First-principles data

crystal; space group; system; functional; calculated band gap [eV]
Sc3S2; R-3m; -3% biaxial strain in the (10-10) plane; MGGAC; 0.00